Simulation summary

formula; space group; system; method; result; experiment
CePd2In; Fm-3m; -; optPBE-vdW; calculated energy band gap 0.00 eV; CePd2In (P63/mmc): band gap 0 eV (a metal, no gap)
LaGeTe3; P-31m; on the lattice of LaSiTe3; HSE06+D3; calculated energy band gap 1.41 eV; -
Ca8Co; Fm-3m; -; r2SCAN+rVV10; calculated energy band gap 0.00 eV; -
InAl2P2Sb; Imm2; -; DFT (PBEsol); electron band mass 0.13 m_e; -
Hf4CoP; P4/mcc; -2.25% uniaxial strain along [001], other dimensions held; optB88-vdW; density of electronic states g(E) within roughly 0.4 eV on either side of the Fermi level 0.881 states/eV per atom; -
Nb2CrFe3; P63/mmc; -; PET-OMat-S (machine-learned potential); "C44 53.16 GPa; isotropic Poisson ratio (VRH) 0.317; polycrystalline P-wave velocity 5.401 km/s; S-wave velocity of the polycrystalline material 2.795 km/s; elastic Debye temperature θ_D 394.9 K"; -
V6GePb; Pm-3; at 6 GPa; optB88-vdW; calculated energy band gap 0.00 eV; -
Li2AgTaSe2S2; Fmm2; -; G0W0+BSE; "binding energy of the lowest Q = 0 exciton 0.419 eV; excitation energy of the lowest-lying bright excitonic state 2.978 eV; n_BSE(589 nm) 2.530"; -